HSE gives Ir2RhAl3 (Cmmm) (+1% (001) biaxial strain) a cell volume per atom of 13.4 Å^3/atom. GGA-PBEsol gives Co4Al3Si (P4/mmm) a N(E) within ~0.2 eV of E_F of 0.506 states/eV per atom, a spin polarization P close to the Fermi level of 21.63 %, a modulus of rigidity (Hill average) of 107.8 GPa, a Young's modulus (Voigt–Reuss–Hill average) of 274.2 GPa, an elastic tensor component C11 of 309.6 GPa and an elastic tensor component C12 of 147.4 GPa. r²SCAN predicts that CdMgSSe (R3m) has an ε(0) of 7.9. LDA predicts that InSn (P4/mmm) (uniaxial [100] strain of +2%, laterally clamped) (remark: doubtful) has a strain energy per atom of 3.134 meV per atom. r²SCAN gives Y6WO12 (R-3) (-3% (11-20) biaxial strain) (remark: without LO-TO splitting) a highest Γ-point phonon frequency of 837 cm-1. LMBJ predicts that Ba2PdSe (R-3m) has a m_e* of 0.37 m_e. GW (G0W0 from r²SCAN) predicts that LaInCu2O4 (P-3m1) has a calculated electronic band gap of 1.51 eV. HSE gives RaAuSeF (P4/nmm) (-1.5% (110) biaxial strain) (remark: without LO-TO splitting) a highest Γ-point phonon frequency of 246 cm-1.